Computed values

[r2SCAN] polar o-Hf0.5Zr0.5O2 co-doped with cation-site Al (6.25%) and anion-site F (3.12%), stress-free, one quasi-random Hf15Zr15Al2O62F2 cell, single domain, axis 1 the long one and 3 along the polarization as counted from fluorite (remark: not checked against measurements): piezoelectric tensor component d33 = -1.5 pm/V, piezoelectric tensor component d31 = -6.8 pm/V, piezoelectric tensor component d32 = -1.8 pm/V, piezoelectric tensor component d15 = -6.7 pm/V, piezoelectric tensor component d24 = 6.7 pm/V, piezoelectric strain coefficient d33,f of a laterally clamped film, along c = -3.70 pm/V
[PBE0-D3(BJ)/SMD//B3LYP-D4] aqueous Si-O bond cleavage by HF in the silylated oxide or low-k film cluster model Si(OH)3-OSi(CH3)3, 3 further explicit waters, etchant at 1 mol/L, associative path (remark: this method missed its lab check; in ωB97M-V/SMD it lies below a neighboring minimum, so is no barrier from that side): ΔG(separated reactants → TS2) at 25 °C (H transfer) = 46.0 kJ mol⁻¹
[rev-vdW-DF2] CHOH adsorbate on the Ir(111) slab with a pre-existing adlayer of 1.9 Cp rings/nm², 1.61 nm² cell (remark: the layer has a lower arrangement that the search missed): shortest C–Ir bond length between adsorbate and surface = 1.90 Å, C-H bond length of the adsorbed species = 1.10 Å, C-O bond length of the adsorbed species = 1.32 Å, O-H bond length of the adsorbed species = 1.00 Å
[RPBE-D3//r²SCAN+rVV10] NH2 on fluorinated monoclinic ZrO2(001) with F_br at 7.5 nm⁻², coverage 0.93 per nm², intact (remark: not checked against measurements): ΔE_ads (negative means binding) = -1.01 eV